Calculated properties

Al2AsS [P-3m1, #164] / HSE06 / calculated smallest valence-to-conduction band separation at the same k-point 1.55 eV / calculated energy gap including spin-orbit interaction 1.45 eV / crystal density 2.83 g/cm3 / energy relative to competing phases 96 meV atom⁻¹
LiZnBeAlS4 [Pc, #7], (010) slab / r2SCAN / surface energy 0.36 J/m2
Ag2HfTeO6 [P-31c, #163] / r2SCAN / crystal density 7.42 g/cm3 / energy relative to competing phases 62 meV atom⁻¹ / cohesive energy (E_coh) 4.70 eV/atom
Cu5Sb4Te5 [Imm2, #44], (100) slab, slab: large / RPBE / ΔE_F (RPBE) 0.47 eV
ThGeO [Cmcm, #63], (130) slab / r2SCAN (remark: on (130), N next to Th, H to Ge and Th) / r²SCAN barrier height ΔE‡ for dissociating adsorbed NH3 0.87 eV / ETS for NH3 dissociation in r2SCAN -0.09 eV
LaPd3Si [Imma, #74], (110) slab / r2SCAN / surface energy 1.22 J/m2
NaMg16Zn15HTe31 [Cm, #8], (100) slab / r2SCAN / surface energy 0.34 J/m2
OsBe4Ge [F-43m, #216], (211) slab / r2SCAN / surface energy 1.93 J/m2